the reaction CH3CH(CH3)OH* → CH3CH(CH3)O* + H* on Ru(0001) precovered with 1.9 (MeCp) per nm² (1.59 nm² cell) was studied in rev-vdW-DF2 (remark: this method missed its lab check on clean surfaces' barriers), where its activation energy from the adsorbed reactant equals 0.60 eV.
A surface Zr atom (bonded to 6 O; 1.9 Å below the adsorbate-free surface's top heavy atom) beside the adsorbed product of the step O-H* + (O)2Zr(NMe2)2* → (O)3Zr(NMe2)* + HNMe2 (earlier: Zr(NMe2)4 binds at O-H and loses NMe2 as HNMe2, then the grafted group loses NMe2 as HNMe2 to another O-H) on hydroxylated monoclinic ZrO2(-111) surface (4.5 bridging OH/nm²) (areal coverage of 0.75 per square nanometer) was studied in PBEsol ΔSCF on r2SCAN+rVV10 geometries (remark: its lab check passed, but had no case like this; the product may have lower forms; less sure for a transition metal in a compound), where its XPS chemical shift of Zr 3d5/2 from the substrate component equals -0.05 eV.
The band of the rock of CH3 bonded to C (mixed with the rock of CH3 bonded to N; C-C stretch of CH3 bonded to C; the higher in wavenumber of 2 such; 4 modes per cell) at the reacting site after the step O-H* + Hf(NEtMe)4 → O-Hf(NEtMe)3* + HNEtMe on (2×1)-reconstructed Ge(100) surface with each dimer capped by one OH and one H and all OH on the same side of the row (1.3 nm² supercell) was studied in r2SCAN+rVV10 (remark: the product may have lower forms), where its intensity-weighted average harmonic wavenumber equals 1082 cm-1.
The reaction N-H* + AlCl3 → N-AlCl2* + HCl (first ligand exchange) on Si(100)-(2×1), with one NH2 and one H on each dimer, and every NH2 on the same side of the row (1.18 nm² cell) was studied in r2SCAN+rVV10 (remark: its k-points omit Γ, so the gap may be too wide), where its position of the slab's highest filled level on the vacuum scale prior to the reaction step equals -4.54 eV, its E_LUMO of the slab vs. vacuum (before the step) equals -3.02 eV, its energy of the slab's highest occupied state with respect to vacuum after reaction and desorption of any gaseous byproduct equals -5.52 eV and its slab LUMO energy relative to vacuum after the reaction step (any gaseous product removed) equals -4.00 eV.